Calculated properties

| Formula | Case | Functional | net Hirshfeld charge on the Co atom [e] | Hirshfeld charge on the Cp ligand [e] | sum of Hirshfeld atomic charges over the CO ligand [e] | Hirshfeld fragment charge, CNMe [e] |
|---|---|---|---|---|---|---|
| gaseous CoCp(CO)(CNMe) | name: carbonyl(cyclopentadienyl)(methyl isocyanide)cobalt | ωB97X-D3(BJ) | -0.02 | -0.04 | -0.07 | 0.14 |